Simulation summary

The silver impurity atom on the (111) facet of nickel (Fm$\bar{3}$m, cubic) (unreconstructed vicinal (332) surface, close-packed B-type steps (triangular microfacet), terrace width 11.3 Å, one Ag atom per 7.3 Å of step length) was studied in PBEsol (remark: not checked against measurements), where its energetic preference for the best step site over the best terrace site (positive for accumulation at steps) equals 0.38 eV, its shift in step-edge energy per unit length for terrace-to-step transfer of silver equals -52 meV/Å, its log₁₀(θ$_{step}$/θ$_{terrace}$) for the most favorable step and terrace sites in the dilute Boltzmann limit at 25 °C equals 6.5, its log₁₀(θ$_{step}$/θ$_{terrace}$) for the most favorable step and terrace sites in the dilute Boltzmann limit at 200 °C equals 4.1 and its log₁₀(θ$_{step}$/θ$_{terrace}$) for the most favorable step and terrace sites in the dilute Boltzmann limit at 400 °C equals 2.9. Within r2SCAN+rVV10 on rescaled PBEsol geometries, the tungsten impurity atom on the (111) facet of copper (Fm$\bar{3}$m, cubic) (unreconstructed vicinal (332) surface, close-packed B-type steps (triangular microfacet), terrace width 11.7 Å, one W atom per 7.6 Å of step length) (remark: not checked against measurements) is found to have an energetic preference for the best step site over the best terrace site (positive for accumulation at steps) of 0.51 eV, a shift in step-edge energy per unit length for terrace-to-step transfer of tungsten of -67 meV/Å, a log₁₀(θ$_{step}$/θ$_{terrace}$) for the most favorable step and terrace sites in the dilute Boltzmann limit at 25 °C of 8.6, a log₁₀(θ$_{step}$/θ$_{terrace}$) for the most favorable step and terrace sites in the dilute Boltzmann limit at 200 °C of 5.4 and a log₁₀(θ$_{step}$/θ$_{terrace}$) for the most favorable step and terrace sites in the dilute Boltzmann limit at 400 °C of 3.8.